First-principles data

Compound; Space group; Functional; Lowest optical phonon at the zone centre (negative if imaginary) [cm⁻¹]
AgAuBaGe₂; #119; PET-OMat-S (machine-learned potential); 32.32
CuPt₂Mg₃; #123; PBEsol; 73.51